Calculated properties

GaK3P2O8 in No. 12
functional: r2SCAN meta-GGA
remark: without LO-TO splitting
highest Γ-point phonon frequency: 1138 cm^-1

ordered K1.5Na0.5Mo0.5W0.5O4 in No. 156, ε_[11-20] = -0.5%, uniaxial
functional: DFT (PBEsol)
remark: without LO-TO splitting
highest Γ-point phonon frequency: 942 cm^-1

Sr2CN2ClBr in Cm
functional: optB88-vdW
remark: without LO-TO splitting
highest Γ-point phonon frequency: 1952 cm^-1

Al2RuW in No. 123
functional: DFT (PBEsol)
remark: without LO-TO splitting
highest Γ-point phonon frequency: 363 cm^-1

MnIr2Ga in P4/mmm
functional: DFT (PBEsol)
remark: without LO-TO splitting
highest Γ-point phonon frequency: 256 cm^-1

CdPtW in No. 129, biaxial ε_∥ = +1.5%, (001) plane
functional: MACE-MPA-0 (machine-learned potential)
remark: without LO-TO splitting
highest Γ-point phonon frequency: 149 cm^-1

Au4Pt in No. 87, biaxial ε_∥ = +1.5%, (100) plane
functional: DFT (PBEsol)
remark: without LO-TO splitting
highest Γ-point phonon frequency: 144 cm^-1

antiperovskite ZnNi3C, biaxial ε_∥ = +0.8%, (001) plane
functional: CHGNet 0.3.0 (machine-learned potential)
remark: without LO-TO splitting
highest Γ-point phonon frequency: 425 cm^-1

NaSbW2O8 in No. 82
functional: r2SCAN meta-GGA
remark: without LO-TO splitting
highest Γ-point phonon frequency: 905 cm^-1

Na2CuAs in Cmcm, +2% uniaxial strain along [001], other dimensions held
functional: SevenNet-l3i5 (machine-learned potential)
remark: without LO-TO splitting
highest Γ-point phonon frequency: 258 cm^-1

Pd5Rh in No. 123, biaxially strained by -3% in the (100) plane, cell otherwise fixed
functional: r2SCAN meta-GGA
remark: without LO-TO splitting
highest Γ-point phonon frequency: 259 cm^-1

Sr2AsI in No. 166, ε_[1-100] = +3%, uniaxial
functional: HSE06 hybrid DFT
remark: without LO-TO splitting
highest Γ-point phonon frequency: 152 cm^-1